We ran PBEsol on SrY3Pd4 intermetallic (Im-3m, #229) (wavelength: 633, thickness: 10) and found that its yellowness b* is 11, its chroma C* is 12, its share of sunlight that a flat surface absorbs is 42 %, its transmittance of daylight through a film 10 nm thick is 45 %, its width of the hyperbolic range of photon energy is 0.00 eV and its contrast of the reflectance between polarisations at 633 nm is 0 points.
We ran r2SCAN on barium nitride (Ba2N3) (P-1, #2) (wavelength: 633, thickness: 10) and found that its yellowness b* is 22, its chroma C* is 22, its share of sunlight that a flat surface absorbs is 43 %, its transmittance of daylight through a film 10 nm thick is 78 %, its width of the hyperbolic range of photon energy is 1.07 eV and its contrast of the reflectance between polarisations at 633 nm is 65 points.
When sodium molybdenum sulfide (NaMo2S4) (C2/m, #12) (wavelength: 633, thickness: 10) is calculated with PBEsol, the yellowness b* is 0.00, the chroma C* is 1, the share of sunlight that a flat surface absorbs is 67 %, the transmittance of daylight through a film 10 nm thick is 44 %, the width of the hyperbolic range of photon energy is 0.16 eV and the contrast of the reflectance between polarisations at 633 nm is 14 points.
We ran r2SCAN on hafnium zinc silicide (Hf4ZnSi) (P4/mcc, #124) (wavelength: 1064, thickness: 10) and found that its yellowness b* is 4, its chroma C* is 4, its share of sunlight that a flat surface absorbs is 42 %, its transmittance of daylight through a film 10 nm thick is 25 %, its width of the hyperbolic range of photon energy is 0.00 eV and its contrast of the reflectance between polarisations at 1064 nm is 11 points.
We ran r2SCAN on Lu2Cd3Sn3 (Fmmm) (wavelength: 633, thickness: 10) and found that its yellowness b* is 4, its chroma C* is 4, its share of sunlight that a flat surface absorbs is 29 %, its transmittance of daylight through a film 10 nm thick is 19 %, its width of the hyperbolic range of photon energy is 0.00 eV and its contrast of the reflectance between polarisations at 633 nm is 7 points.
When zirconium telluride (Zr3Te) (I-4, #82) (wavelength: 633, thickness: 10) is calculated with r2SCAN, the yellowness b* is 4, the chroma C* is 4, the share of sunlight that a flat surface absorbs is 43 %, the transmittance of daylight through a film 10 nm thick is 22 %, the width of the hyperbolic range of photon energy is 0.00 eV and the contrast of the reflectance between polarisations at 633 nm is 0 points.
When thorium iridium phosphide (ThIrP) (P-6m2, #187) (wavelength: 633, thickness: 10) is calculated with PBEsol, the yellowness b* is -3, the chroma C* is 6, the share of sunlight that a flat surface absorbs is 50 %, the transmittance of daylight through a film 10 nm thick is 39 %, the width of the hyperbolic range of photon energy is 0.00 eV and the contrast of the reflectance between polarisations at 633 nm is 7 points.
When lithium platinum zinc germanide (Li2Pt2ZnGe2) (Pmm2, #25) (wavelength: 633, thickness: 10) is calculated with PBEsol, the yellowness b* is 33, the chroma C* is 34, the share of sunlight that a flat surface absorbs is 27 %, the transmittance of daylight through a film 10 nm thick is 57 %, the width of the hyperbolic range of photon energy is 0.00 eV and the contrast of the reflectance between polarisations at 633 nm is 4 points.